Calculated properties

CsCl-type cobalt monosilicide in Pm-3m, cubic; SevenNet-l3i5 (machine-learned potential); atomic volume 10.8 Å³/atom
lanthanum scandate in P3m1, trigonal; GGA-PBE; directional harmonic mean hole mass ⟨1/mh*⟩⁻¹ 1.905 m0
AlCuRh in P3m1, trigonal, at 9 gigapascals; GGA-PBEsol; atomic volume 12.6 Å³/atom
zirconium ditelluride, atomically thin sheet, +1.5% in-plane biaxial strain; PET-OMAD-S (machine-learned potential); E_strained − E_unstrained 2.712 meV/atom; average in-plane stress σ2D (+ tensile, − compressive) 0.669 N/m